Task: estimate the r2SCAN result for the (0001) surface of LuAl3 in P63/mmc (9.2 Å film).
Answer: density of states N(E) averaged over approximately E_F ± 0.2 eV 0.610 states/eV per atom

Q: What does PBEsol give for a (100) slab of dimanganese antimonide (Mn2Sb) in P4/nmm (thickness t = 9.7 Å) (remark: not the ground state; doubtful: the cells may differ in a second way, such as a distortion that only some of them made, so their differences needn't come from the stated change)?
A: The density of states N(E) averaged over approximately E_F ± 0.2 eV is 1.173 states/eV per atom, the DOS spin polarization near E_F is 7.47 % and the maximum local spin moment is 3.562 μ_B.

Q: What does PBEsol give for the (001) surface of WIrO4 in P21/c (10.4 Å film)?
A: The density of states N(E) averaged over approximately E_F ± 0.2 eV is 0.287 states/eV per atom.

Task: estimate the PBEsol result for the (0001) surface of RhPd2 in P-3m1 (20.2 Å film).
Answer: density of states N(E) averaged over approximately E_F ± 0.2 eV 1.932 states/eV per atom

Task: estimate the PBE result for Fe2 Ni3 in Immm.
Answer: density of states N(E) averaged over approximately E_F ± 0.2 eV 0.863 states/eV per atom, DOS spin polarization near E_F -63.43 % and maximum local spin moment 2.766 μ_B

Task: estimate the PBE result for a (001) slab of C3 Hf2 Ta1 in I4/mmm (thickness t = 13.6 Å).
Answer: density of states N(E) averaged over approximately E_F ± 0.2 eV 0.177 states/eV per atom

Q: What does PBEsol give for B2 nickel monoaluminide in Pm-3m?
A: The density of states N(E) averaged over approximately E_F ± 0.2 eV is 0.422 states/eV per atom and the average Fermi velocity is 6.969 10⁵ m/s.

Task: estimate the RPBE result for Co1 Ti1 in Pm-3m.
Answer: density of states N(E) averaged over approximately E_F ± 0.2 eV 0.938 states/eV per atom and average Fermi velocity 3.479 10⁵ m/s